Calculated properties

Calculations on ordered AgI0.75Br0.25 [I-42m] with r2SCAN+D3(BJ) yield an electron effective mass of 0.21 m_e.